| Crystal | Space group | Method | Highest Γ-point phonon frequency of the simulation cell [cm⁻¹] |
|---|---|---|---|
| Ba3GeO | Pm-3m | DFT-PBEsol | 314.6 |